r²SCAN predicts that an In atom (with a share of the trapped electrons; neighbours O at 2.22, 2.25, 2.25, 2.28 and 2.30 Å; nearest metal Ga at 2.92 Å; 1.92 Å from the defect) at an O vacancy (charge 0; the missing O was bonded to 1 In, 1 Ga and 2 Zn; nearest metals Ga at 1.5 Å, In at 1.9 Å, Zn at 2.2 Å, Zn at 2.5 Å and In at 3.5 Å) in a-InGaZnO4 obtained at a quenching rate of 270 K ps⁻¹ (remark: a learned potential made the glass) has a change in s-orbital occupation in the atomic sphere relative to the same atom in the defect-free structure of 0.06.

r²SCAN predicts that an In atom (with a share of the trapped electrons; neighbours O at 2.11, 2.17 and 2.19 Å; nearest metal In at 2.91 Å; 3.69 Å from the defect) at interstitial H (charge -1; as a hydroxyl; nearest metals Zn at 2.5 Å, Ga at 2.5 Å, In at 2.8 Å, Zn at 2.8 Å and In at 3.0 Å) in amorphous InGaZnO_x (In/Ga/Zn molar ratio 2/2/1) (remark: a learned potential made the glass; metals trap two of the electrons, and in HSE06 such forms are almost never as stable as charge +1) has a change in s-orbital occupation in the atomic sphere relative to the same atom in the defect-free structure of 0.14.

r²SCAN predicts that a Ga atom (with a share of the trapped electrons; neighbours O at 1.86, 1.88, 1.98 and 2.05 Å; nearest metal In at 2.70 Å; 3.07 Å from the defect) at an O vacancy holding one H (charge -1; as H on metal; the missing O was bonded to 4 In; nearest metals In at 2.1 Å, In at 2.3 Å, In at 2.3 Å, In at 2.6 Å and Ga at 3.1 Å) in amorphous In-Ga oxide (In:Ga = 1:1) (remark: a learned potential made the glass; it may ionize in a larger cell; metals trap two of the electrons, and in HSE06 such forms are almost never as stable as charge +1) has a change in s-orbital occupation in the atomic sphere relative to the same atom in the defect-free structure of 0.06.

r²SCAN gives a Zn atom (with a share of the trapped electrons; neighbours O at 2.00, 2.09 and 2.10 Å; nearest metal Zn at 2.50 Å; 4.71 Å from the defect) at interstitial H (charge -1; as a hydroxyl; nearest metals Ga at 2.3 Å, Zn at 2.5 Å, Zn at 2.8 Å, Zn at 2.9 Å and Zn at 3.0 Å) in non-crystalline Ga-Zn oxide of metal composition Ga:Zn = 1:1 (remark: a learned potential made the glass; metals trap two of the electrons, and in HSE06 such forms are almost never as stable as charge +1; includes a lasting rearrangement of the glass) a change in s-orbital occupation in the atomic sphere relative to the same atom in the defect-free structure of 0.07.

r²SCAN predicts that an In atom (with a share of the trapped electrons; neighbours O at 2.07, 2.27, 2.28 and 2.32 Å; nearest metal Zn at 2.56 Å; 1.97 Å from the defect) at an O vacancy holding one H (charge -1; as H on metal; the missing O was bonded to 1 In and 2 Zn; nearest metals Zn at 1.6 Å, Zn at 1.9 Å, In at 2.0 Å, Zn at 3.0 Å and Zn at 3.1 Å) in amorphous InGaZnO_x (In/Ga/Zn molar ratio 1/1/2) (remark: a learned potential made the glass; it may ionize in a larger cell; metals trap two of the electrons, and in HSE06 such forms are almost never as stable as charge +1) has a change in s-orbital occupation in the atomic sphere relative to the same atom in the defect-free structure of 0.18.

r²SCAN gives an In atom (with a share of the trapped electrons; neighbours O at 2.15, 2.21, 2.24 and 2.35 Å; nearest metal Ga at 2.71 Å; 4.44 Å from the defect) at an O vacancy holding one H (charge -1; as H on metal; the missing O was bonded to 2 In and 2 Ga; nearest metals Ga at 1.8 Å, Ga at 2.2 Å, In at 2.3 Å, In at 2.3 Å and Ga at 3.4 Å) in amorphous InGaZnO_x (In/Ga/Zn molar ratio 4/1/1) (remark: a learned potential made the glass; the structure isn't a minimum in HSE06; it may ionize in a larger cell; metals trap two of the electrons, and in HSE06 such forms are almost never as stable as charge +1) a change in s-orbital occupation in the atomic sphere relative to the same atom in the defect-free structure of 0.16.

r²SCAN gives a Ga atom (with a share of the trapped electrons; neighbours O at 1.83, 1.88 and 1.98 Å; nearest metal Ga at 2.44 Å; 1.7 Å from the defect) at an O vacancy holding one H (charge -1; as H on metal; the missing O was bonded to 3 Ga; nearest metals Ga at 1.5 Å, Ga at 1.7 Å, Ga at 1.9 Å, Ga at 3.3 Å and Ga at 3.5 Å) in non-crystalline Ga-Zn oxide of metal composition Ga:Zn = 5:1 (remark: a learned potential made the glass; metals trap two of the electrons, and in HSE06 such forms are almost never as stable as charge +1) a change in s-orbital occupation in the atomic sphere relative to the same atom in the defect-free structure of 0.08.

r²SCAN predicts that a Zn atom (with a share of the trapped electrons; neighbours O at 1.94 and 1.98 Å; nearest metal Ga at 2.43 Å; 1.22 Å from the defect) at an O vacancy holding one H (charge -1; as H on metal; the missing O was bonded to 2 Ga and 1 Zn; nearest metals Zn at 1.2 Å, Ga at 1.8 Å, Ga at 2.2 Å, Zn at 3.1 Å and Zn at 3.6 Å) in amorphous InGaZnO_x (In/Ga/Zn molar ratio 1/3/2) (remark: a learned potential made the glass; metals trap two of the electrons, and in HSE06 such forms are almost never as stable as charge +1; includes a lasting rearrangement of the glass) has a change in s-orbital occupation in the atomic sphere relative to the same atom in the defect-free structure of 0.12.

r²SCAN gives an In atom (with a share of the trapped electrons; neighbours O at 2.07, 2.08, 2.11 and 2.19 Å; nearest metal In at 3.15 Å; 3.18 Å from the defect) at interstitial H (charge -1; as a hydroxyl; nearest metals In at 2.4 Å, In at 2.7 Å, In at 2.7 Å, In at 2.8 Å and In at 3.0 Å) in non-crystalline In-Ga oxide of metal composition In:Ga = 1:2 (remark: a learned potential made the glass; it may ionize in a larger cell; metals trap two of the electrons, and in HSE06 such forms are almost never as stable as charge +1; includes a lasting rearrangement of the glass) a change in s-orbital occupation in the atomic sphere relative to the same atom in the defect-free structure of 0.05.

r²SCAN gives an In atom (with a share of the trapped electrons; neighbours O at 2.10, 2.27 and 2.53 Å; nearest metal Zn at 2.60 Å; 3.08 Å from the defect) at interstitial H (charge -1; as a hydroxyl; nearest metals In at 2.6 Å, In at 2.6 Å, Ga at 2.6 Å, In at 3.0 Å and In at 3.1 Å) in amorphous InGaZnO_x (In/Ga/Zn molar ratio 2/1/1) (remark: a learned potential made the glass; it may ionize in a larger cell; metals trap two of the electrons, and in HSE06 such forms are almost never as stable as charge +1; includes a lasting rearrangement of the glass) a change in s-orbital occupation in the atomic sphere relative to the same atom in the defect-free structure of 0.29.

r²SCAN predicts that an In atom (with a share of the trapped electrons; neighbours O at 2.14, 2.19 and 2.20 Å; nearest metal Zn at 2.86 Å; 1.7 Å from the defect) at an O vacancy (charge 0; the missing O was bonded to 1 In and 3 Zn; nearest metals In at 1.7 Å, Zn at 1.8 Å, Zn at 1.9 Å, Zn at 2.3 Å and Zn at 3.4 Å) in non-crystalline In-Zn oxide of metal composition In:Zn = 1:3 (remark: a learned potential made the glass) has a change in s-orbital occupation in the atomic sphere relative to the same atom in the defect-free structure of 0.15.

r²SCAN gives an In atom (with a share of the trapped electrons; neighbours O at 2.14, 2.26, 2.36 and 2.56 Å; nearest metal Ga at 2.58 Å; 4.13 Å from the defect) at interstitial H (charge -1; as a hydroxyl; nearest metals Ga at 2.6 Å, Ga at 2.6 Å, Ga at 2.7 Å, Ga at 2.8 Å and Ga at 2.8 Å) in non-crystalline In-Ga oxide of metal composition In:Ga = 1:5 (remark: a learned potential made the glass; metals trap two of the electrons, and in HSE06 such forms are almost never as stable as charge +1; includes a lasting rearrangement of the glass) a change in s-orbital occupation in the atomic sphere relative to the same atom in the defect-free structure of 0.17.